* zinc-blende GaP [F-43m], As on Ga's site, charge -1, spin 1/2, about C3v symmetry, nucleus: P with 3 Ga at 2.33 to 2.35 Å and 1 As at 2.42 Å, 2.42 Å from the atom with the most spin, mean of 3 alike: r2SCAN on HSE06 geometries N↑ − N↓ in the atom's Voronoi cell 0.126 electrons
* hafnium silicate (HfSiO<sub>4</sub>) [I4<sub>1</sub>/amd], B–N defect pair (B<sub>Si</sub>–N<sub>O</sub>), charge -1, spin 1/2, about Cs symmetry, nucleus: Hf with 7 O at 2.11 to 2.36 Å and 1 N at 2.24 Å, 2.24 Å from the atom with the most spin: HSE06 N↑ − N↓ in the atom's Voronoi cell -0.007 electrons, s contribution to the site's PAW-sphere spin magnetisation -0.001 electrons, integrated p spin density inside the atomic PAW sphere -0.001 electrons, atomic d spin population ρ<sub>d</sub> (PAW sphere) -0.009 electrons
* 2H-aluminum nitride, Ca–Ti defect pair (Ca<sub>Al</sub>–Ti<sub>Al</sub>), charge +1, spin 1/2, about C1 symmetry, nucleus: Ti with 4 N at 1.85 to 1.93 Å, part of the defect, 4.76 Å from the atom with the most spin: HSE06 N↑ − N↓ in the atom's Voronoi cell 0.000 electrons
* β-gallium(III) oxide, In–S defect pair (In<sub>Ga</sub>–S<sub>O</sub>), charge +1, spin 1/2, on the O site with 3 Ga at a mean 1.91 Å and the Ga site with 6 O at a mean 2.00 Å, about C1 symmetry, nucleus: O with 3 Ga at 1.89 to 2.09 Å, 2.39 Å from the atom with the most spin: r2SCAN on HSE06 geometries (remark: this charge is never the stable one) N↑ − N↓ in the atom's Voronoi cell 0.342 electrons
* tetragonal STO [I4/mcm], Au-on-Ti substitution, charge -2, spin 1/2, about C1 symmetry, nucleus: Ti with 6 O at 1.84 to 2.09 Å, 3.92 Å from the atom with the most spin: PBEsol on HSE06 geometries (remark: this charge is never the stable one; some of the distortion may be the host's own) N↑ − N↓ in the atom's Voronoi cell 0.025 electrons
* rutile tin dioxide [P4<sub>2</sub>/mnm], Y-on-Sn substitution, charge 0, spin 1/2, about Cs symmetry, nucleus: Sn with 6 O at 2.03 to 2.08 Å, 4.96 Å from the atom with the most spin, mean of 2 alike: r2SCAN on HSE06 geometries N↑ − N↓ in the atom's Voronoi cell 0.000 electrons
* monoclinic hafnia, Sc–Cu defect pair (Sc<sub>Hf</sub>–Cu<sub>i</sub>), charge +1, spin 1/2, about C1 symmetry, nucleus: Sc with 7 O at 2.05 to 2.33 Å and 1 Cu at 2.51 Å, part of the defect, 2.51 Å from the atom with the most spin: PBEsol on HSE06 geometries N↑ − N↓ in the atom's Voronoi cell -0.005 electrons
* wurtzite GaN [P63mc], F on N's site next to P on N's site, charge +1, spin 1/2, about C1 symmetry, nucleus: F with 3 Ga at 1.99 to 2.29 Å, part of the defect, 2.53 Å from the atom with the most spin: r2SCAN on HSE06 geometries (remark: this charge is never the stable one) N↑ − N↓ in the atom's Voronoi cell 0.102 electrons